Compound  System  Functional  Remark  Electronic reaction energy [eV]  Reaction free energy with each gas at 1 bar (200 °C) [eV]  Reaction free energy with each gas at 1 bar (300 °C) [eV]  Reaction free energy with each gas at 1 bar (400 °C) [eV]
the reaction W(CO)6(g) + 9/2 N2H4(g) → W(s) + 6 HCN(g) + 3/2 N2(g) + 6 H2O(g)  -  r2SCAN+rVV10//rev-vdW-DF2  this method missed its lab check, putting depositions too far uphill  1.94  -4.51  -5.68  -6.85
reaction MoCp2Cl2(g) + 2 CH3CH(CH3)OH(g) → Mo(s) + 2 CpH(g) + 2 CH3C(CH3)O(g) + 2 HCl(g)  -  optB88-vdW//rev-vdW-DF2  this method missed its lab check, putting depositions too far uphill  2.71  -0.15  -0.66  -1.16
the reaction 5 Mo((CH3)3CN)2(N(CH3)2)2(g) + 3 SiHCl3(g) → Mo5Si3(s) + 15/2 CH3C(CH2)CH3(g) + 10 CH3NCH2(g) + 10 HCN(g) + 12 H2(g) + 9 HCl(g)  -  r2SCAN+rVV10//rev-vdW-DF2  this method missed its lab check, putting depositions too far uphill  42.30  8.76  2.85  -3.08
reaction RuCl4(g) + 2 [Al(CH3)2Cl]2(g) → Ru(s) + 4 Al(CH3)Cl2(g) + 4 CH3(g)  -  RPBE//rev-vdW-DF2  this method missed its lab check, putting depositions too far uphill  2.94  -1.22  -1.98  -2.73
net reaction Ni(CH2CHCH2)2(gas) + 12 O3(gas) → Ni(solid) + 6 CO2(gas) + 5 H2(gas) + 12 O2(gas)  -  RPBE//rev-vdW-DF2  this method missed its lab check, putting depositions too far uphill  -41.74  -48.58  -49.88  -51.17
reaction Rh(acac)(cod)(g) + 1/2 CH3OH(g) → Rh(s) + cod(g) + Hacac(g) + 1/2 HCHO(g)  Hacac: acetylacetone (enol), acac: acetylacetonate, cod: 1,5-cyclooctadiene  RPBE//rev-vdW-DF2  this method missed its lab check, putting depositions too far uphill  0.29  -0.74  -0.93  -1.12
the reaction 5 ZrSi2(s) + Zr(N(CH3)2)4(g) → 2 ZrSi(s) + 8 SiC(s) + 4 ZrN(s) + 12 H2(g)  -  optB88-vdW//rev-vdW-DF2  this method missed its lab check, putting depositions too far uphill  -8.98  -16.73  -17.80  -18.90
the reaction 5 TiCpCl3(g) + 7 SiH3N(CH3)2(g) → Ti5Si3(s) + 4 cyclo[CH(SiH3)CHCHCHCH](g) + CpH(g) + 7 CH3NCH2(g) + 15 HCl(g)  -  optB88-vdW//rev-vdW-DF2  this method missed its lab check, putting depositions too far uphill  29.35  18.04  16.00  13.95
reaction 9 Cu(P(CH3)3)(acac)(g) + 13 Al(C2H5)3(g) → Cu9Al4(s) + 9 Al(C2H5)2(acac)(g) + 9 P(CH3)3(g) + 21 C2H4(g) + 21/2 H2(g)  acac: acetylacetonate  optB88-vdW//rev-vdW-DF2  this method missed its lab check, putting depositions too far uphill  -5.40  -23.94  -27.15  -30.32
reaction Cu(hfac)(vtms)(g) + 8 O3(g) + 5/2 H2(g) → Cu(s) + vtms(g) + 5 CO2(g) + 8 O2(g) + 6 HF(g)  hfac: hexafluoroacetylacetonate, vtms: vinyltrimethylsilane, SiC5H12  r2SCAN+rVV10//rev-vdW-DF2  this method missed its lab check, putting depositions too far uphill  -33.25  -39.17  -40.46  -41.73
the reaction Ni(CH2CHCH2)Cp(g) + 5/2 SiH2Cl2(g) → NiSi2(s) + CpH(g) + 1/2 SiCl2(g) + 3/2 C2H2(g) + H2(g) + 4 HCl(g)  -  RPBE//rev-vdW-DF2  this method missed its lab check, putting depositions too far uphill  5.24  2.03  1.43  0.83
reaction Co(tmeda)Cl2(g) + 2 AlH3(N(CH3)3)(g) → Co(s) + 2 AlCl(g) + CH3N(CH3)CHCHN(CH3)CH3(g) + 2 N(CH3)3(g) + 4 H2(g)  tmeda: tetramethylethylenediamine  r2SCAN+rVV10//rev-vdW-DF2  this method missed its lab check, putting depositions too far uphill  4.28  -0.07  -0.87  -1.68
reaction MoO2Br2(g) + 1/2 H2(g) + NH3(g) → MoN(s) + Br2(g) + 2 H2O(g)  -  optB88-vdW//rev-vdW-DF2  this method missed its lab check, putting depositions too far uphill  1.42  1.27  1.23  1.19
the reaction ZrBr4(g) + 4/3 Si3H8(g) → ZrSi2(s) + 2 SiBr2(g) + 16/3 H2(g)  -  r2SCAN+rVV10//rev-vdW-DF2  this method missed its lab check, putting depositions too far uphill  3.36  0.46  -0.08  -0.63
the reaction ScCp2Cl(g) + 5 Al(CH3)3(g) + 1/2 H2(g) → Al3Sc(s) + AlCp(g) + AlCl(g) + CpH(g) + 15 CH3(g)  -  optB88-vdW//rev-vdW-DF2  this method missed its lab check, putting depositions too far uphill  30.41  21.77  20.24  18.74
reaction 1/3 Ru3(CO)12(g) + Al(CH3)3(g) → RuAl(s) + 3/2 C2H6(g) + 4 CO(g)  -  r2SCAN+rVV10//rev-vdW-DF2  this method missed its lab check, putting depositions too far uphill  1.06  -1.55  -2.07  -2.58